r2SCAN gives Na2KB3O6 (C2/c) an electronic contribution to the dielectric constant of 2.36, a lowest optical phonon frequency of 71 cm-1, a highest Γ-point phonon frequency including LO–TO splitting of 1565 cm-1 and a 1/ε_∞ − 1/ε_0 of 0.296.

r2SCAN gives CsTlSn2Te4 (I222) an electronic contribution to the dielectric constant of 12.41.

r2SCAN gives cesium hexafluoroarsenate (R-3) an electronic contribution to the dielectric constant of 2.00, a lowest zone-center optical phonon frequency of 67 cm-1 and a highest Γ-point phonon frequency including LO–TO splitting of 722 cm-1.

r2SCAN predicts that InBiTl2S4 (R-3m) has an electronic contribution to the dielectric constant of 10.59, a lowest zone-center optical phonon frequency of 30 cm-1, a highest Γ-point phonon frequency including LO–TO splitting of 267 cm-1, a ⟨Z*⟩(In) of 4.27 e and a maximum principal refractive index n_max of 3.37.

r2SCAN predicts that GaBiO3 (R3c) has an electronic contribution to the dielectric constant of 5.52, a lowest zone-center optical phonon frequency of 81 cm-1, a highest Γ-point phonon frequency including LO–TO splitting of 690 cm-1 and a mean wavenumber of the polar vibrational modes of 135 cm-1.

r2SCAN gives Mg9Se8I2 (R-3m) an electronic contribution to the dielectric constant of 5.39.

r2SCAN predicts that Hg2SnBr6 (P-1) has an electronic contribution to the dielectric constant of 5.46.

r2SCAN gives BeTl2Cl4 (Pnma) an electronic contribution to the dielectric constant of 3.71.